crystal, symmetry, method, magnetic moment [μB per atom]
YMnIn, P-62m, r2SCAN, 0.53